Task: estimate the r2SCAN result for the (101) surface plane of Al4Pt3Si4 in Ibam, No. 72.
Answer: surface energy γ 1.11 J/m2

Task: estimate the r2SCAN result for MgNb2O4 in Pbcn.
Answer: density 5.83 g cm⁻³, E_compound − E_competing phases -6 meV atom⁻¹ and cohesive energy (E_coh) 6.45 eV atom⁻¹

Q: What does HSE06 give for Ba3Ir2O9 in P-6m2, No. 187 (remark: the magnetic order is undecided)?
A: The net spin moment is 0.00 μB/atom.

Task: estimate the HSEsol result for AgAu4ClI4 in I212121, No. 24.
Answer: E_form -0.15 eV atom⁻¹

Task: estimate the r2SCAN+U result for AgCu2O12Sr2V3 in I41/a, No. 88 (temperature: 400) (remark: without scattering by spins).
Answer: lattice thermal conductivity along the most conductive direction at 400 K (BTE, r2SCAN+U) 1.12 W/(m K), average κL at 400 K without isotope scattering (r2SCAN+U, phonon BTE) 1.05 W/(m K), r2SCAN+U phonon thermal conductivity in the a direction at 400 K from Boltzmann transport theory 1.12 W/(m K), b-axis lattice thermal conductivity κl at T = 400 K from Boltzmann transport theory at the r²SCAN+U level 1.12 W/(m K) and c-axis lattice thermal conductivity at 400 K from the Boltzmann transport equation with r2SCAN+U 0.91 W/(m K)

Q: What does r2SCAN+rVV10 give for TmCuZnS3 in P-1?
A: The E_form is -1.29 eV atom⁻¹.

Q: What does r2SCAN+U give for GeO3V in R-3, No. 148 (temperature: 300)?
A: The Γ_4ph/Γ_total of heat-carrying phonons at 300 K (r2SCAN+U, BTE) is 1.8 %, the Λ50 (r2SCAN+U phonon BTE, 300 K) is 89.1 nm and the Δκ_lat/κ_lat on full isotopic enrichment of every element (r2SCAN+U, 300 K) is 1.6 %.

Task: estimate the Ziman's formula (on r2SCAN's electron-phonon coupling, with PBEsol's spin-orbit correction) result for HfN2Sc in P4/mmm, No. 123 (spin-orbit: if heavy).
Answer: d ln ρe-ph/dT at T = 300 K (r2SCAN, SOC-corrected where applicable) 0.472 % per K

Task: estimate the r2SCAN+rVV10 result for the (130) surface of Cs3AlBi2 in Immm.
Answer: surface energy γ 0.19 J/m2

Q: What does r2SCAN+rVV10 give for the (100) surface plane of (C2H6)(CH4)(HCl)2(PBrF2) in P-1, No. 2?
A: The surface energy γ is 0.06 J/m2.

Task: estimate the r2SCAN result for AgGaTe4Zn2 in I-42m, No. 121 (temperature: 300).
Answer: lattice thermal conductivity along [001] at 300 K obtained by solving the BTE with r2SCAN force constants 4.31 W/(m K)

Task: estimate the linear response in r2SCAN result for BeNbSi in P63/mmc, No. 194 (spin-orbit: if heavy).
Answer: dimensionless e-ph coupling constant 0.40

Task: estimate the r2SCAN result for BO in Immm.
Answer: ω_max(Γ) without LO-TO splitting 1349 cm⁻¹, Raman efficiency of the most intense line above 50 cm⁻¹ 56.0 10⁻⁹ per cm and steradian, strongest-peak-to-total Raman area ratio A_peak/A_total 40 % and total Raman scattering efficiency above 50 cm⁻¹ (excluding LO modes) 141.1 10⁻⁹ per cm and steradian

Q: What does r2SCAN give for aluminum orthovanadate (AlVO4) in Cmm2, No. 35?
A: The cell volume per atom is 9.4 A^3/atom.

Q: What does HSE06 give for Na2Sn2O3 in I213?
A: The calculated direct band gap is 0.65 eV.

Task: estimate the r2SCAN result for the (02-21) surface plane of Be3MoNiTa in R3m, No. 160 (nonmagnetic calculation).
Answer: surface energy γ 2.79 J/m2